| compound | space group | case | functional | remark | result |
|---|---|---|---|---|---|
| Cu2InScSe3S | #1 | - | rSCAN | - | calculated band gap 1.21 eV |
| Rb2PdH2 | #139 | - | LDA | - | calculated band gap 0.98 eV |
| ordered InP0.6As0.4 | #44 | - | r²SCAN | - | bulk modulus B_0 64 GPa |
| LiYPdPb | #216 | at the lattice parameters of LiYPdSn | GW (G0W0 from r2SCAN) | - | calculated band gap 0.60 eV |
| Ag4TiTe4 | #121 | (110) plane strained biaxially by -3% | r2SCAN+rVV10 | - | mean atomic volume 27.9 Å^3/atom |
| chromium monosulfide | #194 | at the lattice parameters of CrSe | r2SCAN+rVV10 | - | net magnetic moment μ 2.00 Bohr magnetons per atom |
| antiperovskite Sr3NSb | - | - | PET-OMAD-S (machine-learned potential) | - | shear modulus (VRH average) 44.01 GPa; aggregate Young's modulus Y (VRH) 102.2 GPa; elastic stiffness coefficient c11 114.3 GPa; elastic stiffness coefficient c12 18.32 GPa; elastic stiffness coefficient c44 41.52 GPa; Hill-averaged Poisson ratio 0.162 |
| ScInGa2N4 | #156 | external pressure of 4.5 GPa | PBEsol | without LO-TO splitting | top zone-centre optical mode 700 cm-1 |